DFT results

orthorhombic AuInSr (0 1 0) (No. 62), 7.1 Å film; r²SCAN; calculated energy gap 0.00 eV
Au3Cu2Zn3 (P-62m), (10-10) surface, 18.1 Å film; vdW-DF3-opt1; calculated energy gap 0.00 eV
monoclinic CsFS$_{2}$Th (No. 11); HSE12; calculated energy gap 4.25 eV
rhombohedral Al$_{3}$Cu$_{4}$ (No. 146); LDA; calculated energy gap 0.00 eV; vs expt.: Al3Cu4 (monoclinic): band gap 0 eV (metallic, no gap)
hexagonal BaBr$_{2}$ (10$\bar{1}$0), 7.3 Å film; vdW-DF-cx; calculated energy gap 4.79 eV
orthorhombic Fr$_{2}$Pd$_{3}$Te$_{4}$ (1 1 0) (No. 69), 8.9 Å film; HSE06; calculated energy gap 0.00 eV
Al5P3Sb2 (Imm2), (100) surface, 4.1 Å film; r²SCAN+rVV10; calculated energy gap 2.24 eV
orthorhombic RhScSi$_{3}$ (1 0 0) (No. 65), 5.9 Å film; HSE12s; calculated energy gap 0.00 eV
monoclinic Au$_{4}$HfSc (0 1 0) (No. 12), 8.8 Å film; HSE06; calculated energy gap 0.00 eV
hexagonal BaGa$_{4}$O$_{7}$ (No. 176); HISS; calculated energy gap 6.06 eV
Sr2CuO2BrI (I4mm); PBEsol+DMFT; calculated energy gap 1.46 eV
IrSi (P21/c), (100) surface, 4.2 Å film; HSE06; calculated energy gap 0.00 eV
orthorhombic Cl$_{4}$CsCu$_{2}$Tl (1 0 0) (No. 23), 11.1 Å film; r²SCAN+D3(BJ)-ATM; calculated energy gap 2.96 eV
cubic O$_{2}$W (1 1 0) (No. 225), 3.5 Å film; HSE06; calculated energy gap 0.00 eV
LaYBiSc3O9 (Cm); TASK; calculated energy gap 4.27 eV
Rb8SeSTe2 (P2/m); PBEsol; calculated energy gap 1.79 eV
RaAg2SnS4 (I222), (010) surface, 7.2 Å film; HSE06; calculated energy gap 2.81 eV
Na4InRh3Se8 (R-3m); HSE06; calculated energy gap 1.36 eV
hexagonal ScSe (11$\bar{2}$0) (No. 194), 3.7 Å film; PBEsol; calculated energy gap 0.00 eV
CaAl2O4 (P21/m); DD-r²SCANH; calculated energy gap 8.50 eV
hexagonal AsCaCu (10$\bar{1}$0) (No. 189), 17.5 Å film; MS1; calculated energy gap 0.00 eV
Sc2In2GaN5 (Immm); HSE06; calculated energy gap 2.05 eV
orthorhombic In$_{2}$N$_{3}$Sc (No. 71); r²SCAN+rVV10+SOC; calculated energy gap 1.31 eV
tetragonal Ge$_{2}$Pt$_{7}$Zr (1 0 0) (No. 139), 8.0 Å film; PBEsol; calculated energy gap 0.00 eV
Ba2PdPtS12 (P-1); PBE0-1/3; calculated energy gap 3.34 eV
Pd$_{4}$PtRh, (001)-cut slab, about 13 Å thick (on the ordered crystal's own axes), with Ni for the outermost Pd; HSE12s; calculated energy gap 0.00 eV
hexagonal AgCuPd$_{3}$Sr (No. 194); revTPSS; calculated energy gap 0.00 eV
tetragonal OScTi (1 1 0) (No. 129), 6.6 Å film; PBEsol; calculated energy gap 0.00 eV
orthorhombic LaRh$_{2}$Zn$_{5}$ (0 1 0) (No. 71), 7.5 Å film; HSEsol; calculated energy gap 0.00 eV
cubic Hf$_{2}$NOZr$_{6}$ (No. 225); LDA; calculated energy gap 0.00 eV
trigonal Br$_{6}$CdCsSc (11$\bar{2}$0) (No. 149), 14.0 Å film; HISS; calculated energy gap 4.74 eV
monoclinic HfPtSe$_{2}$Te$_{2}$ (No. 8), freestanding sheet, 2 layers; r²SCAN+D3(BJ)-ATM; calculated energy gap 0.16 eV